DFT results

[r2SCAN+rVV10] fluorinated TiO2 anatase (101), 5.2 terminal and 5.2 bridging F atoms per nm², etch step *TiF + HF(g) → *TiF-F + H (on 1 O), where F is shared with Ti (HF splitting its H-F bond), at a site with one Ti that starts bonded to O at 1.86, O at 1.93, O at 1.93, O at 1.96, O at 2.00 and F at 1.98 Å, 1.16 nm² cell (remark: the product has a lower form): new Ti-F bond length in the product = 2.03 Å